r2SCAN on r2SCAN+rVV10 geometries predicts that a surface Ti atom (bonded to 5 O, and to O of the adsorbate; 2.6 Å below the adsorbate-free surface's top heavy atom) beside reacted MoO2Cl2 (turned into Cl2FMoO2 (with F from the slab, on F and Ti)) on fluorinated anatase TiO₂(101) slab with F densities of 5.2 nm⁻² (terminal) and 5.2 nm⁻² (bridging) (adsorbed at a surface density of 0.86 × 10¹⁴ per cm²) (remark: other products may be lower) has a Ti Bader charge (ground state) of 2.33 e and a Ti Bader charge (core-hole state, incl. hole charge) of 2.12 e.
HSE06 on r2SCAN+rVV10 geometries predicts that AlN (wurtzite), Zn content 16.7% and Si content 16.7% of cation sites (ε = +3% (biaxial), (0001) film, Al₃₂Zn₈Si₈N₄₈ SQS supercell, collective wurtzite-to-wurtzite inversion via the layered-hexagonal geometry) has a calculated E_gap (at the transition state) of 3.69 eV.
B3LYP-D4/C-PCM predicts that the fourth intermediate in the aqueous cleavage of the Si-N bond of Si(NHSiH3)F2-NHSiH3 (a cluster model of silicon nitride) by H2F3⁻ (3 further explicit waters, etchant at 1 mol/L, associative path; at this point: adduct) has a d(Si–N) for the bond to the leaving group of 1.951 Å.
DD-r2SCAN predicts that the point defect Sn_Zr in monoclinic O₂Zr (spin-polarized, total moment 1 μB at charge state +1 and 0 μB at charge state 0) (remark: the host also self-traps holes; such values missed their lab check) has a Franck-Condon photoionization energy for hole release from charge +1 of 1.99 eV.
r2SCAN on r2SCAN+rVV10 geometries predicts that the reaction Ge-Se + NH3 → Ge-NH2 + H-Se of one molecule with one Ge-Se bond in amorphous GeSe (at one 2.43 Å bond picked for a low transition state, with the attacked Ge bonded to 2 Se and 2 Ge, and the leaving Se to 2 Ge at an angle of 94° to the bond) (remark: the same calculation in r2SCAN+rVV10 missed its lab check on reaction energies; a learned potential made the glass; other bonds change too) has a reaction energy relative to the gas-phase molecule and the pristine glass (negative = exothermic) of 0.68 eV.
r2SCAN on HSE06 geometries predicts that Ca on Al's site next to Zr on Al's site in wurtzite AlN in P63mc (charge +1, spin 1/2, about C1 symmetry, nucleus: Zr with 4 N at 1.99 to 2.07 Å, part of the defect, 4.73 Å from the atom with the most spin) (remark: the isotropic part lacks core polarization; in a test radical the isotropic part was over 25% off the all-electron value) has an axial hyperfine parameter b of ⁹¹Zr (defined by A∥ = a + 2b) of -0.06 MHz.
RPBE ΔSCF on r2SCAN+rVV10 geometries predicts that a surface Ru atom (bonded to 9 Ru, and to N of the adsorbate; 0.1 Å above the adsorbate-free surface's top heavy atom) beside intact adsorbed HNEtMe on pristine ruthenium (0001) substrate (adsorbed at a surface density of 0.99 × 10¹⁴ per cm²) (remark: its lab check passed, but had no case like this) has a Ru 3d5/2 binding energy (referenced to the Fermi level, calibrated to one measured line) of 279.82 eV and a binding energy offset of the ruthenium 3d5/2 photoemission peak from the substrate's own peak of -0.18 eV.
r²SCAN gives the point defect Mgᵢ in CNb in Fm-3m (remark: not checked against measurements) a dissolution energy of Mg, referenced to bulk Mg of 8.39 eV.